Compound; Space group; Theory; Remark; Formation energy [eV atom⁻¹]; experiment
IrCo2Ni; R-3m; DFT-PBEsol; "not the ground state; doubtful: it includes the strain energy of another functional's geometry"; 0.1; -
rhombohedral CoNiTi2O6; #146; LAK; doubtful: it includes the strain energy of another functional's geometry; -2.6; -
orthorhombic ZrTiO4; #18; DFT-r2SCAN; -; -3.5; ZrTiO4 (Pbcn): formation enthalpy = -2024.1 kJ/mol (298 K)
trigonal Cd4Hg2S3Se3; #156; DFT-PBE; doubtful: it includes the strain energy of another functional's geometry; -0.5; -